Calculated properties

Task: estimate the HSE06 result for Mg on Hf's site next to Y on Hf's site in monoclinic HfO2 (P21/c) (charge 0, spin 1/2, about C1 symmetry, nucleus: Hf with 7 O at 2.09 to 2.26 Å, 3.1 Å from the atom with the most spin).
Answer: atomic spin population (Voronoi partitioning) -0.005 electrons and Nd↑ − Nd↓ in the atom's PAW sphere -0.005 electrons

Q: What does PBEsol on HSE06 geometries give for a zirconium-for-aluminum substitution adjacent to a hafnium-for-aluminum substitution (Zr_Al–Hf_Al) in corundum (alumina) (charge +1, spin 1/2, about C3 symmetry, nucleus: Zr with 6 O at 2.02 to 2.18 Å, part of the defect and with the most spin)?
A: The atomic spin population (Voronoi partitioning) is 0.406 electrons.

Q: What does PBEsol on HSE06 geometries give for an iron-for-magnesium substitution (Fe_Mg) in magnesium oxide (Fm-3m) (charge +2, spin 2, about D4h symmetry, nucleus: Fe with 6 O at 1.90 to 2.09 Å, part of the defect and with the most spin)?
A: The atomic spin population (Voronoi partitioning) is 3.214 electrons.

Q: What does PBEsol on HSE06 geometries give for Co on Si's site in Si2N2O (Cmc21) (charge -1, spin 2, about C1 symmetry, nucleus: Si with 1 O at 1.63 Å and 3 N at 1.68 to 1.74 Å, 3.06 Å from the atom with the most spin)?
A: The atomic spin population (Voronoi partitioning) is 0.017 electrons.